DFT results

Compound & System & Theory & Remark & Result \\
\hline
substitutional nitrogen (N_O) with additional fluorine near the a-HfO2/a-In2O3 heterointerface & in the amorphous In2O3, 2.3 Å away from interface 1 & DFT (r2SCAN) & one site in one model; includes a wider rearrangement of the stack; its depth differs with its charge; not checked against measurements & binding energy (positive if bound) relative to a free F atom (charge +5 before and after) 3.79 eV \\
an O vacancy with added F near the interface of Al2O3 on In0.5Ga0.5As(110) & 0.3 Å into the amorphous Al2O3 from interface 1, the upper (110) face of In0.5Ga0.5As against Al2O3 & HISS & one site in one model; includes a wider rearrangement of the stack; the carrier is trapped on other atoms nearby; not checked against measurements & binding energy (positive if bound) relative to a free F atom (charge +1 before and after) 4.74 eV; binding energy (positive if bound) relative to a free F atom (Fermi level at the VBM of In0.5Ga0.5As) 4.74 eV \\
V_O–F complex near the a-Hf0.5Zr0.5O2/a-SiO2 interface & in the amorphous Hf0.5Zr0.5O2, 1.2 Å away from interface 1 & hybrid DFT (HSE06) & one site in one model; not checked against measurements & binding energy (positive if bound) relative to a free F atom (charge +1 before and after) 6.75 eV; binding energy (positive if bound) relative to a free F atom (Fermi level at the CBM of amorphous Hf0.5Zr0.5O2) 5.20 eV \\
substitutional nitrogen (N_O) with additional fluorine near the a-SiO2/a-InGaZnO4 heterointerface & in the amorphous InGaZnO4, 1.3 Å away from interface 1 & hybrid DFT (HSE06) & one site in one model; its depth differs with its charge; not checked against measurements & binding energy (positive if bound) relative to a free F atom (charge -1 before and after) 2.89 eV; binding energy (positive if bound) relative to a free F atom (Fermi level at the CBM of amorphous InGaZnO4) 3.05 eV \\